BeGa2Te4 [I-4] by HSE06 hybrid DFT -> computed least direct gap 1.89 eV
MgSn2F6 [Pa-3] by r2SCAN meta-GGA -> net magnetic moment 0.00 μB per atom
α-quartz BeF2 [P3121] by DFT (PBE) -> bulk modulus 17 GPa [expt.: BeF2 (amorphous): bulk modulus = 19 GPa (adiabatic)]
Co3O4 [C2/m] by r2SCAN+U+rVV10 -> density 5.11 g/cm³ [expt.: Co3O4 (cubic, Fd-3m): density = 6.07 g/cm³ (298 K)]
AgCdUCl6 [P-1] by r2SCAN+rVV10 -> formation energy -1.61 eV per atom
Cs2AgCuO2 [Amm2] by r2SCAN meta-GGA -> net magnetic moment 0.00 μB per atom
NbWS [P4/nmm] by r2SCAN+rVV10 -> net magnetic moment 0.00 μB per atom
V3NF5 [Pmn21] by PBE, unrelaxed -> mean altermagnetic splitting in PBE 0.039 eV, largest altermagnetic splitting in PBE 0.16 eV, largest site moment in PBE 1.72 μB
Rb2GeS3 [C2/m] by r2SCAN+rVV10 -> shear modulus 7 GPa, Young's modulus 19 GPa
yavapaiite-type BaZr(PO4)2 by HSE06 hybrid DFT -> net magnetic moment 0.00 μB per atom
Tl2ReI6 [Fm-3m] by r2SCAN meta-GGA -> volume 39.2 Å³ per atom
Hg3FeF6 [R32] by r2SCAN+U -> formation energy -1.72 eV per atom
LiSrSb [Pnma] by DFT (PBE) -> net magnetic moment 0.00 μB per atom
K4PbO3 [P21] by r2SCAN meta-GGA -> computed band gap 2.67 eV
Y2MnRhO6 [P21/c] by DFT (PBE) -> density 6.27 g/cm³, energy above competing phases 68 meV/atom, cohesive energy 6.06 eV/atom
ArCsZnCl3 [P-1] by HSE06 hybrid DFT -> computed band gap 6.00 eV
Fe7O9 [C2/m] by r2SCAN+U -> net magnetic moment 0.00 μB per atom
NaF2 [P21/m] by r2SCAN+rVV10 -> volume 12.9 Å³ per atom
cristobalite-type BPO4 by GW (G0W0 from r2SCAN) -> computed band gap 11.25 eV
ScTh2PSe4 [C2/c] by r2SCAN+rVV10 -> net magnetic moment 0.00 μB per atom
GeSi2O6 [C2] by r2SCAN meta-GGA -> volume 12.9 Å³ per atom
UPH [P-6m2] by r2SCAN+rVV10 (remark: the magnetic order is undecided) -> largest atomic moment 1.59 μB, magnetisation 0.49 T, size of the spin polarisation at Fermi level 86 %, lead of parallel spins over the best other order 0.6 meV per magnetic atom
CuAlSiTe4 [I-4] by HSE06 hybrid DFT -> computed least direct gap 1.29 eV
Cs2TiI2Br4 [I4/mmm] by DD-r2SCANH with spin-orbit coupling -> excess of the least direct gap over the band gap by DD-r2SCANH 0.05 eV